Q: What does DFT-r2SCAN give for HfAuZn3 (space group Pnma)?
A: The permittivity at 633 nm (ε1) is -1.7 and the permittivity at 633 nm (ε2) is 25.

Q: What does DFT-r2SCAN give for Au2CaZn3 (space group No. 191)?
A: The permittivity at 633 nm (ε1) is -14 and the permittivity at 633 nm (ε2) is 8.6.

Q: What does DFT-r2SCAN give for GaNV2 (space group No. 160)?
A: The permittivity at 633 nm (ε1) is 3.3 and the permittivity at 633 nm (ε2) is 17.

Task: estimate the DFT-r2SCAN result for Ta4GaGeC2 (space group P-6m2).
Answer: permittivity at 633 nm (ε1) 1.1 and permittivity at 633 nm (ε2) 18

Task: estimate the DFT-r2SCAN result for skutterudite CaFe4P12.
Answer: permittivity at 633 nm (ε1) 19 and permittivity at 633 nm (ε2) 4.7

Task: estimate the DFT-r2SCAN result for N2SSiTi4 (space group No. 187).
Answer: permittivity at 633 nm (ε1) -5.0 and permittivity at 633 nm (ε2) 22

Task: estimate the DFT-r2SCAN result for PdSn2Sr (space group No. 63).
Answer: permittivity at 633 nm (ε1) 3.3 and permittivity at 633 nm (ε2) 14

Task: estimate the DFT-r2SCAN result for B2CoNbNi (space group No. 119).
Answer: permittivity at 633 nm (ε1) -4.8 and permittivity at 633 nm (ε2) 25

Q: What does DFT-r2SCAN give for Mg2Ir2Si3 (space group C2/m)?
A: The permittivity at 633 nm (ε1) is -0.45 and the permittivity at 633 nm (ε2) is 12.

Q: What does DFT-r2SCAN give for AgAuSe (space group No. 12)?
A: The permittivity at 633 nm (ε1) is 14 and the permittivity at 633 nm (ε2) is 5.7.

Task: estimate the DFT-r2SCAN result for NiGaGe (space group F-43m).
Answer: permittivity at 633 nm (ε1) 3.2 and permittivity at 633 nm (ε2) 11

Q: What does DFT-r2SCAN give for SrPtRuO6 (space group P312)?
A: The permittivity at 633 nm (ε1) is 1.7 and the permittivity at 633 nm (ε2) is 1.1.

Task: estimate the DFT-r2SCAN result for Pd2Pt3Cu2 (space group C2/m).
Answer: permittivity at 633 nm (ε1) -17 and permittivity at 633 nm (ε2) 20

Task: estimate the DFT-r2SCAN result for KPtF6 (space group R-3).
Answer: permittivity at 633 nm (ε1) 4.1 and permittivity at 633 nm (ε2) 0.75

Q: What does DFT-r2SCAN give for NiY2 (space group No. 62)?
A: The permittivity at 633 nm (ε1) is 1.4 and the permittivity at 633 nm (ε2) is 19.

Task: estimate the DFT-r2SCAN result for OZr6 (space group No. 163).
Answer: permittivity at 633 nm (ε1) 1.1 and permittivity at 633 nm (ε2) 28

Task: estimate the DFT-r2SCAN result for IrLaPdSn2 (space group No. 129).
Answer: permittivity at 633 nm (ε1) -0.99 and permittivity at 633 nm (ε2) 15

Task: estimate the DFT-r2SCAN result for Ca2Ge4Pt3Sc (space group No. 115).
Answer: permittivity at 633 nm (ε1) 2.3 and permittivity at 633 nm (ε2) 16

Task: estimate the DFT-r2SCAN result for FeIrRh (space group No. 156).
Answer: permittivity at 633 nm (ε1) -17 and permittivity at 633 nm (ε2) 31

Q: What does DFT-r2SCAN give for IrNiTaV (space group No. 47)?
A: The permittivity at 633 nm (ε1) is 1.3 and the permittivity at 633 nm (ε2) is 31.

Task: estimate the DFT-r2SCAN result for Ca3LaPd8 (space group R3m).
Answer: permittivity at 633 nm (ε1) -6.6 and permittivity at 633 nm (ε2) 19

Task: estimate the DFT-r2SCAN result for Ca5Ga6Y (space group No. 71).
Answer: permittivity at 633 nm (ε1) -6.7 and permittivity at 633 nm (ε2) 18

Task: estimate the DFT-r2SCAN result for BaHfPt (space group No. 129).
Answer: permittivity at 633 nm (ε1) -0.13 and permittivity at 633 nm (ε2) 14

Q: What does DFT-r2SCAN give for Au4CaGa2Sn (space group No. 166)?
A: The permittivity at 633 nm (ε1) is -21 and the permittivity at 633 nm (ε2) is 25.

Task: estimate the DFT-r2SCAN result for CGe2NZr4 (space group No. 164).
Answer: permittivity at 633 nm (ε1) 1.8 and permittivity at 633 nm (ε2) 17

Task: estimate the DFT-r2SCAN result for Cu3S2Te2 (space group No. 12).
Answer: permittivity at 633 nm (ε1) -0.50 and permittivity at 633 nm (ε2) 17

Q: What does DFT-r2SCAN give for AgBaZn2 (space group No. 160)?
A: The permittivity at 633 nm (ε1) is -11 and the permittivity at 633 nm (ε2) is 8.7.

Task: estimate the DFT-r2SCAN result for AgYZn4 (space group No. 191).
Answer: permittivity at 633 nm (ε1) -16 and permittivity at 633 nm (ε2) 11

Task: estimate the DFT-r2SCAN result for GaSr2Zn (space group No. 123).
Answer: permittivity at 633 nm (ε1) -7.0 and permittivity at 633 nm (ε2) 13

Task: estimate the r2SCAN+rVV10 result for Ac3GeSe2 (space group Immm).
Answer: permittivity at 633 nm (ε1) 4.2 and permittivity at 633 nm (ε2) 5.6

Task: estimate the DFT-r2SCAN result for SrRu2Zn2C (space group P4/mmm).
Answer: permittivity at 633 nm (ε1) 8.5 and permittivity at 633 nm (ε2) 15

Task: estimate the DFT-r2SCAN result for AlAuLa (space group No. 62).
Answer: permittivity at 633 nm (ε1) 0.71 and permittivity at 633 nm (ε2) 20